DFT results

Ir(100) with subsurface interstitial H (1.7 H atoms/nm², most stable site 2.15 to 4.3 Å deep) was studied in RPBE on rescaled rev-vdW-DF2 geometries (remark: the same calculation in rev-vdW-DF2 missed its lab check on pure metals; the real surface reconstructs, unlike this one; reference state: not fully relaxed), where its energy relative to H on the surface equals 1.54 eV. subsurface interstitial H under the Cu(111) surface (the most weakly bound atom of an adsorbed layer of 9.9 H atoms/nm² (5 per cell), with the others left on the surface, most stable site up to 2.15 Å deep) was studied in r2SCAN+rVV10 on rescaled rev-vdW-DF2 geometries (remark: the same calculation in rev-vdW-DF2 missed its lab check on pure metals), where its energy relative to H on the surface equals 0.66 eV.